zinc-blende gallium arsenide, Ga vacancy next to antisite As on the Ga sublattice, net charge -2, electron spin 1/2, roughly Cs local symmetry | r2SCAN on HSE06 geometries | total arsenic spin population 0.83 electrons | total gallium spin population 0.17 electrons
wurtzite gallium nitride, Fe substituting for Ga next to As substituting for N, net charge +2, electron spin 5/2, roughly Cs local symmetry | r2SCAN on HSE06 geometries (remark: a state with opposed spins is lower; not HSE06's ground state; not a gapped ground state in this method) | total arsenic spin population 0.14 electrons | total iron spin population 3.43 electrons | total gallium spin population 0.16 electrons | total nitrogen spin population 1.27 electrons